| crystal | symmetry | system | functional | remark | result |
|---|---|---|---|---|---|
| Sc2Ru3Pd3C2 | P-4m2 | on the lattice of Sc2Ru3Ni3C2 | revPBE | - | density of states within about 0.2 eV of the Fermi energy 0.447 states/eV per atom |
| AgCrTe2 | R3m | - | DFT-LDA | - | density of states within about 0.2 eV of the Fermi energy 0.210 states/eV per atom; mean Fermi velocity ⟨v_F⟩ 2.635 10⁵ m/s; electron spin polarization in an energy window around E_F 62.88 %; maximum spin magnetic moment on a single atom 2.827 μB |
| L12 Fe3Ni | - | -0.5% uniaxial deformation along [001] | GGA-PBE | - | density of states within about 0.2 eV of the Fermi energy 1.289 states/eV per atom; mean Fermi velocity ⟨v_F⟩ 2.784 10⁵ m/s; electron spin polarization in an energy window around E_F -2.30 %; maximum spin magnetic moment on a single atom 2.081 μB |
| ZrAl3-type Pd3In | I4/mmm, tetragonal | relaxed from I4/mmm polymorph 1 | GGA-PBE | doubtful | density of states within about 0.2 eV of the Fermi energy 0.351 states/eV per atom |
| rhombohedral Fe2PtNi intermetallic | R-3m, rhombohedral | - | r2SCAN meta-GGA | - | density of states within about 0.2 eV of the Fermi energy 0.873 states/eV per atom; mean Fermi velocity ⟨v_F⟩ 3.667 10⁵ m/s; electron spin polarization in an energy window around E_F -66.48 %; maximum spin magnetic moment on a single atom 2.991 μB |
| Sr2Y2CP2 | P-6m2 | +1.5% uniaxial strain along [1-100] | GGA-PBEsol | - | density of states within about 0.2 eV of the Fermi energy 0.195 states/eV per atom; strain energy 0.957 meV per atom; stress along the uniaxial loading direction (positive for tension) 0.843 GPa |
| monoclinic hafnium tantalum niobium carbide HfTa2NbC4 | P2/m, monoclinic | - | GGA-PBEsol | - | density of states within about 0.2 eV of the Fermi energy 0.314 states/eV per atom |
| monoclinic VPtS2Se2 | C2/m, monoclinic | - | optB88-vdW | - | density of states within about 0.2 eV of the Fermi energy 0.391 states/eV per atom; electron spin polarization in an energy window around E_F 66.07 %; maximum spin magnetic moment on a single atom 1.238 μB |